{"compound": "MnCa2SbO6", "space_group": "P2_1/c", "method": "r2SCAN meta-GGA", "largest atomic moment [μB]": 3.25, "magnetisation [T]": 0.00, "lead of parallel spins over the best other order [meV per magnetic atom]": -5}
{"compound": "Cr3LuSe6", "space_group": "R-3", "method": "r2SCAN+rVV10", "largest atomic moment [μB]": 2.94, "magnetisation [T]": 0.48, "lead of parallel spins over the best other order [meV per magnetic atom]": 18}
{"compound": "Sn2ThTe4", "space_group": "I-42d", "method": "r2SCAN+rVV10", "volume [Å³/atom]": 31.9}
{"compound": "AgHgSBr", "space_group": "P212121", "method": "r2SCAN+rVV10", "net moment [μB/atom]": 0.00}